Calculated properties

[r2SCAN+rVV10] pristine monoclinic WO3(001), ligand transfer O* + SF4 → O-SF3* + F*, which hands F to a top W atom (originally bonded to 5 O), periodic surface cell, 1.08 nm² in area (remark: not checked against measurements): reactant adsorption energy before reaction (negative means binding) = -1.02 eV, ΔE from the separated reactants to the product = -0.39 eV, energy change of reaction from isolated reactants to product, best site found = -0.46 eV